First-principles data

zincblende boron phosphide, substitutional Ti impurity at the B site (Ti_B), in the growth that favours it most, with chemical potentials relative to the elements of -2.24 eV for Ti and -0.56 eV for B | r²SCAN with HSE06 band edges (remark: not converged with the cell's size; the defect may not keep this charge in a larger cell; not checked against measurements) | formation energy (charge +2, Fermi level at VBM): 5.09 eV
HfO2 (Pca21), interstitial C, with the pure elements as reservoirs | hybrid DFT (HSE06) (remark: a lower state may be missing; not checked against measurements) | formation energy (charge -1, Fermi level at VBM): 10.01 eV | formation energy (charge -2, Fermi level at VBM): 13.86 eV
monoclinic arsenic telluride, substitutional Al impurity at the As site (Al_As), on the 4i site with 6 Te neighbours at a mean 2.88 Å, in the growth that favours it most, with chemical potentials relative to the elements of -1.31 eV for Al and 0 eV for As | r²SCAN+rVV10 with HSE06 band edges (remark: not checked against measurements) | formation energy (charge 0, Fermi level at VBM): 0.10 eV | ΔH_f (E_F = E_VBM + E_g/2): 0.10 eV
w-aluminum nitride, substitutional Au impurity at the Al site (Au_Al), in the growth that favours it most, with chemical potentials relative to the elements of 0 eV for Au and -2.23 eV for Al | r²SCAN with HSE06 band edges (remark: not checked against measurements) | formation energy (charge +2, Fermi level at VBM): 4.70 eV | formation energy (charge +1, Fermi level at VBM): 5.00 eV | formation energy (charge 0, Fermi level at VBM): 6.42 eV | formation energy (charge -1, Fermi level at VBM): 8.62 eV | formation energy (charge -2, Fermi level at VBM): 11.59 eV | ΔH_f (E_F = E_VBM + E_g/2): 5.82 eV
β-gallium oxide, As interstitial (As_i), in the growth that favours it most, with chemical potentials relative to the elements of 0 eV for As | r²SCAN with HSE06 band edges (remark: a lower state may be missing; not checked against measurements) | formation energy (charge +2, Fermi level at VBM): -0.03 eV | formation energy (charge +1, Fermi level at VBM): 2.59 eV | formation energy (charge -1, Fermi level at VBM): 9.45 eV
monoclinic Al7BN8 (Cm), substitutional Ru impurity at the B site (Ru_B), an ordered alloy, with the pure elements as reservoirs | hybrid DFT (HSE06) (remark: a hybrid suits this metal reservoir poorly; not checked against measurements) | formation energy (charge -2, Fermi level at VBM): 9.84 eV
monoclinic ZrO2 (P21/c), Mg on Zr's site, in the growth that favours it most, with chemical potentials relative to the elements of -4.85 eV for Mg and -9.04 eV for Zr | r²SCAN with HSE06 band edges (remark: not checked against measurements) | formation energy (charge 0, Fermi level at VBM): 3.22 eV | formation energy (charge -2, Fermi level at VBM): 5.73 eV | ΔH_f (E_F = E_VBM + E_g/2): 0.52 eV
Si2CN4 (Aea2), interstitial B, with the pure elements as reservoirs | hybrid DFT (HSE06) (remark: a lower state may be missing; not checked against measurements) | formation energy (charge -2, Fermi level at VBM): 10.47 eV | formation energy (charge -3, Fermi level at VBM): 15.51 eV
tetragonal PbTiO3 (P4mm), P on Ti's site, in the growth that favours it most, with chemical potentials relative to the elements of -2.64 eV for P and -4.66 eV for Ti | r²SCAN with HSE06 band edges (remark: not checked against measurements) | formation energy (charge +1, Fermi level at VBM): 0.26 eV | formation energy (charge -1, Fermi level at VBM): 5.81 eV | ΔH_f (E_F = E_VBM + E_g/2): 1.79 eV
wurtzite beryllium oxide, Co interstitial (Co_i), with the pure elements as reservoirs | hybrid DFT (HSE06) (remark: a lower state may be missing; the guest may have taken a host atom's site; a hybrid suits this metal reservoir poorly; not checked against measurements) | formation energy (charge +2, Fermi level at VBM): -0.92 eV
4H-silicon carbide, substitutional Ti impurity at the C site (Ti_C), on the 2b site with 4 Si neighbours at a mean 1.88 Å, with the pure elements as reservoirs | hybrid DFT (HSE06) (remark: a hybrid suits this metal reservoir poorly; not checked against measurements) | formation energy (charge -1, Fermi level at VBM): 10.48 eV
B-Ta2O5 (C2/c), Si on O's site, on the 4e site with 2 Ta neighbours at a mean 1.91 Å, with the pure elements as reservoirs | hybrid DFT (HSE06) (remark: not checked against measurements) | formation energy (charge -2, Fermi level at VBM): 16.87 eV
wurtzite gallium nitride (P63mc), Al interstitial (Al_i), in the growth that favours it most, with chemical potentials relative to the elements of -1.96 eV for Al | r²SCAN with HSE06 band edges (remark: a lower state may be missing; an unsure finite-size correction; not checked against measurements) | formation energy (charge +3, Fermi level at VBM): 0.61 eV | ΔH_f (E_F = E_VBM + E_g/2): 5.43 eV
cubic BAs (F-43m), C on B's site, in the growth that favours it most, with chemical potentials relative to the elements of 0 eV for C and -0.24 eV for B | r²SCAN with HSE06 band edges (remark: the defect may not keep this charge in a larger cell; not checked against measurements) | formation energy (charge -1, Fermi level at VBM): 5.51 eV
hexagonal lanthanum oxide, Mo interstitial (Mo_i), in the growth that favours it most, with chemical potentials relative to the elements of 0 eV for Mo | r²SCAN with HSE06 band edges (remark: a lower state may be missing; an unsure finite-size correction; not checked against measurements) | formation energy (charge +6, Fermi level at VBM): -10.80 eV | formation energy (charge +5, Fermi level at VBM): -8.91 eV | formation energy (charge +4, Fermi level at VBM): -7.21 eV
zincblende indium phosphide, substitutional Fe impurity at the In site (Fe_In), in the growth that favours it most, with chemical potentials relative to the elements of -0.25 eV for Fe and 0 eV for In | r²SCAN+rVV10 with HSE06 band edges (remark: the defect may not keep this charge in a larger cell; not checked against measurements) | formation energy (charge +1, Fermi level at VBM): 2.24 eV
zircon-type hafnium silicate, substitutional As impurity at the O site (As_O), in the growth that favours it most, with chemical potentials relative to the elements of 0 eV for As and -4.47 eV for O | r²SCAN with HSE06 band edges (remark: not converged with the cell's size; an unsure finite-size correction; not checked against measurements) | formation energy (charge +4, Fermi level at VBM): -5.08 eV | formation energy (charge +3, Fermi level at VBM): -3.16 eV
α-silicon nitride, substitutional Ca impurity at the Si site (Ca_Si), on the 6c site with 4 N neighbours at a mean 1.74 Å, in the growth that favours it most, with chemical potentials relative to the elements of -2.39 eV for Ca and -1.6 eV for Si | r²SCAN with HSE06 band edges + a polaron self-interaction correction (remark: not converged with the cell's size; not checked against measurements) | formation energy (charge -1, Fermi level at VBM): 7.18 eV | ΔH_f (E_F = E_VBM + E_g/2): 4.11 eV
rhombohedral Bi2Te3 (R-3m), interstitial Cu, in the growth that favours it most, with chemical potentials relative to the elements of 0 eV for Cu | r²SCAN+rVV10 with HSE06 band edges + a hydrogenic model with r²SCAN's band mass (remark: a lower state may be missing; not checked against measurements) | formation energy (charge 0, Fermi level at VBM): 0.88 eV
alpha-calcium fluoride, substitutional S impurity at the F site (S_F), in the growth that favours it most, with chemical potentials relative to the elements of 0 eV for S and -3.91 eV for F | r²SCAN with HSE06 band edges (remark: not checked against measurements) | formation energy (charge +2, Fermi level at VBM): -2.69 eV | formation energy (charge +1, Fermi level at VBM): -0.08 eV | formation energy (charge 0, Fermi level at VBM): 3.58 eV | formation energy (charge -1, Fermi level at VBM): 8.41 eV | ΔH_f (E_F = E_VBM + E_g/2): 3.58 eV
α-GeTe (R3m), interstitial As, in the growth that favours it most, with chemical potentials relative to the elements of -0.05 eV for As | r²SCAN+rVV10 with HSE06 band edges (remark: a lower state may be missing; not checked against measurements) | formation energy (charge +3, Fermi level at VBM): 2.47 eV | formation energy (charge +1, Fermi level at VBM): 2.15 eV | formation energy (charge 0, Fermi level at VBM): 2.27 eV | formation energy (charge -1, Fermi level at VBM): 2.42 eV | ΔH_f (E_F = E_VBM + E_g/2): 2.06 eV
wurtzite cadmium selenide, substitutional C impurity at the Se site (C_Se), with the pure elements as reservoirs | hybrid DFT (HSE06) (remark: not checked against measurements) | formation energy (charge -2, Fermi level at VBM): 8.95 eV
rutile (titanium dioxide), Ru interstitial (Ru_i), in the growth that favours it most, with chemical potentials relative to the elements of 0 eV for Ru | r²SCAN with HSE06 band edges (remark: a lower state may be missing; not checked against measurements) | formation energy (charge +4, Fermi level at VBM): -6.35 eV | formation energy (charge +3, Fermi level at VBM): -4.71 eV | formation energy (charge +2, Fermi level at VBM): -2.96 eV | ΔH_f (E_F = E_VBM + E_g/2): 0.36 eV
quartz (silica) (P3221), substitutional Pd impurity at the Si site (Pd_Si), in the growth that favours it most, with chemical potentials relative to the elements of -0.08 eV for Pd and -6.86 eV for Si | r²SCAN with HSE06 band edges (remark: not converged with the cell's size; an unsure finite-size correction; not checked against measurements) | formation energy (charge -3, Fermi level at VBM): 20.60 eV | formation energy (charge -4, Fermi level at VBM): 28.08 eV
galena (lead sulfide) (Fm-3m), Ta interstitial (Ta_i), in the growth that favours it most, with chemical potentials relative to the elements of -1.4 eV for Ta | r²SCAN+rVV10 with HSE06 band edges + a hydrogenic model with r²SCAN's band mass (remark: a lower state may be missing; not checked against measurements) | formation energy (charge +4, Fermi level at VBM): 1.29 eV | formation energy (charge +3, Fermi level at VBM): 2.08 eV | formation energy (charge +2, Fermi level at VBM): 2.88 eV | formation energy (charge +1, Fermi level at VBM): 3.68 eV | formation energy (charge 0, Fermi level at VBM): 4.48 eV
orthorhombic germanium selenide, substitutional N impurity at the Se site (N_Se), with the pure elements as reservoirs | hybrid DFT (HSE06) (remark: not converged with the cell's size; not checked against measurements) | formation energy (charge 0, Fermi level at VBM): 2.08 eV
rutile germanium dioxide (P42/mnm), substitutional Si impurity at the O site (Si_O), in the growth that favours it most, with chemical potentials relative to the elements of -3.61 eV for Si and -2.73 eV for O | r²SCAN with HSE06 band edges (remark: an unsure finite-size correction; not checked against measurements) | formation energy (charge +4, Fermi level at VBM): -2.41 eV | formation energy (charge +3, Fermi level at VBM): 0.04 eV
C (Fd-3m), Li on C's site, in the growth that favours it most, with chemical potentials relative to the elements of -0.26 eV for Li and 0.12 eV for C | r²SCAN with HSE06 band edges (remark: not checked against measurements) | formation energy (charge +2, Fermi level at VBM): 7.69 eV | formation energy (charge +1, Fermi level at VBM): 7.36 eV | formation energy (charge 0, Fermi level at VBM): 8.46 eV | formation energy (charge -1, Fermi level at VBM): 10.98 eV | ΔH_f (E_F = E_VBM + E_g/2): 8.33 eV
Ta3N5 (Cmcm), Cr on Ta's site, on the 8f site with 6 N neighbours at a mean 2.09 Å, with chemical potentials relative to the elements of -0.73 eV for Cr and -1.68 eV for Ta | r²SCAN with HSE06 band edges (remark: not checked against measurements) | formation energy (charge +1, Fermi level at VBM): 2.02 eV | formation energy (charge 0, Fermi level at VBM): 2.79 eV | formation energy (charge -1, Fermi level at VBM): 3.78 eV | formation energy (charge -2, Fermi level at VBM): 5.07 eV | ΔH_f (E_F = E_VBM + E_g/2): 2.64 eV
zincblende boron nitride, substitutional As impurity at the N site (As_N), in the growth that favours it most, with chemical potentials relative to the elements of 0 eV for As and -2.39 eV for N | r²SCAN with HSE06 band edges (remark: not converged with the cell's size; not checked against measurements) | formation energy (charge +2, Fermi level at VBM): 6.24 eV | formation energy (charge +1, Fermi level at VBM): 6.57 eV | formation energy (charge 0, Fermi level at VBM): 7.65 eV | ΔH_f (E_F = E_VBM + E_g/2): 7.65 eV
ceria (CeO2), Cu interstitial (Cu_i), in the growth that favours it most, with chemical potentials relative to the elements of 0 eV for Cu | r²SCAN with HSE06 band edges (remark: a lower state may be missing; not checked against measurements) | formation energy (charge +3, Fermi level at VBM): -2.29 eV | formation energy (charge +2, Fermi level at VBM): -1.46 eV | formation energy (charge +1, Fermi level at VBM): -0.06 eV | ΔH_f (E_F = E_VBM + E_g/2): 1.76 eV
HfZrO4 (P21), As on Hf's site, an ordered alloy, in the growth that favours it most, with chemical potentials relative to the elements of -0.76 eV for As and -8.21 eV for Hf | r²SCAN with HSE06 band edges (remark: not checked against measurements) | formation energy (charge +1, Fermi level at VBM): -1.08 eV | formation energy (charge 0, Fermi level at VBM): 1.71 eV | formation energy (charge -1, Fermi level at VBM): 3.83 eV | ΔH_f (E_F = E_VBM + E_g/2): 0.98 eV